Task: estimate the HSE06 hybrid DFT result for Bi<sub>2</sub>Pb<sub>2</sub>Po<sub>2</sub>S<sub>3</sub> (#164).
Answer: calculated widest gap in the density of states around E<sub>F</sub> 0.624 eV and calculated energy separation between the highest filled and lowest empty states 0.624 eV

Task: estimate the HISS result for the (010) surface of Mg2Rh (Cmcm) (13.6 Å film).
Answer: density of states within about 0.2 eV of the Fermi energy 0.227 states/eV per atom

Task: estimate the DFT (PBEsol) result for V substituting for Nb in Cu3Nb2O8 (P-1) (1 in 4) (remark: not the ground state).
Answer: substitution energy E<sub>sub</sub> 1.2 eV

Q: What does r2SCAN meta-GGA give for Sn substituting for Al in La3TiAlS7 (P63) (1 in 4)?
A: The substitution energy E<sub>sub</sub> is 3.0 eV.